According to GGA-PBEsol, y-YDS (+2% uniaxial strain along [100]) has a conduction-band effective mass of 0.48 m0.